First-principles data

Calculations on scandium monotelluride (P63/mmc, #194) (compare: structure) with BEEF-vdW against the same structure relaxed again yield a BEEF-vdW energy relative to the lower-energy structure reported in its trial of 19 meV/atom.